First-principles data

Formula	Space group	System	Theory	Remark	Result	lab value
Ba$_{5}$OSb$_{2}$Se	No. 123	-	HSE06	-	cell length a 5.167 Å; unit cell dimension c 12.50 Å; theoretical density 5.100 g/cm^3; mean nearest-neighbor separation 3.121 Å	-
PbGe3C	Imm2	-	BEEF-vdW	-	DOS near E$_{F}$ (about ±0.2 eV) 0.231 states/eV per atom	-
ordered Al$_{0.5}$Ga$_{0.5}$N	No. 156	-	WC	-	theoretical minimum direct energy gap 2.544 eV	-
NiY$_{8}$	No. 189	-	PBEsol	-	cell length a 8.990 Å; unit cell dimension c 3.602 Å; theoretical density 5.071 g/cm^3; mean nearest-neighbor separation 3.076 Å	-
C$_{24}$H$_{16}$F$_{4}$I$_{2}$N$_{2}$	No. 2	+2.4% [010] uniaxial strain	rVV10	-	orientationally averaged effective hole mass (harmonic average) 3.080 m_e; E$_{strained}$ − E$_{unstrained}$ 0.230 meV/atom; σ (uniaxial, tension positive) 0.148 GPa	-
KNaTa2O6	Amm2	-	WC	-	theoretical E$_{gap}$ 2.17 eV	-
FeHf$_{2}$NiO$_{6}$	No. 146	-	SCAN+rVV10	-	maximum local spin moment 3.659 μB	-
Co$_{2}$Ge$_{2}$La	No. 139	-	MS0	doubtful: it includes the strain energy of another functional's geometry	E$_{f}$ -0.63 eV/atom	-
Ta4Pd	I4/m	-	WC	-	DOS near E$_{F}$ (about ±0.2 eV) 0.906 states/eV per atom	-
B2 CoFe	No. 221	+1.5% (110) biaxial strain	PBEsol	-	DOS near E$_{F}$ (about ±0.2 eV) 0.817 states/eV per atom; average v$_{F}$ 3.607 10⁵ m/s; spin polarisation of the electronic states near the Fermi level -62.30 %; maximum local spin moment 2.735 μB; magnetocrystalline anisotropy energy (MAE, easy axis positive) -0.026 meV/atom; uniaxial magnetocrystalline anisotropy constant K$_{u}$ (positive for easy axis) -0.366 MJ/m³	unstrained Fe0.5Co0.5 (alloy): magnetic anisotropy constant = -0.0068 MJ/m³ (293 K, K1); unstrained CoFe (Pm-3m): ordered moment = 2.9 μB (for Fe)
Br$_{3}$CaIn	No. 160	-	r2SCAN	-	cell volume per atom 37.4 Å³ per atom	-
Ba$_{2}$CaO$_{6}$Ta	No. 12	-	MS2	-	DOS near E$_{F}$ (about ±0.2 eV) 0.915 states/eV per atom	-
Na2O8IBr	I-4m2	-	TPSS	-	orientationally averaged effective hole mass (harmonic average) 3.180 m_e	-
Ag$_{3}$Pt$_{5}$Sn$_{4}$Zr$_{4}$	No. 215	-	PET-OMat-S (machine-learned potential)	without LO-TO splitting	highest phonon wavenumber at q = 0 (without LO–TO splitting) 178 cm⁻¹	-
Au$_{2}$MnPt$_{9}$	No. 123	-1.5% (100) biaxial strain	r2SCAN	doubtful: the run may have ended in a false, metastable or unconverged electronic or spin state	DOS near E$_{F}$ (about ±0.4 eV) 1.153 states/eV per atom; spin polarisation of the electronic states near the Fermi level 3.95 %; maximum local spin moment 0.172 μB	-
FeMn$_{4}$Ni$_{4}$Pt	No. 99	+1.6% (001) biaxial strain	HSE06	-	theoretical E$_{gap}$ 0.00 eV	-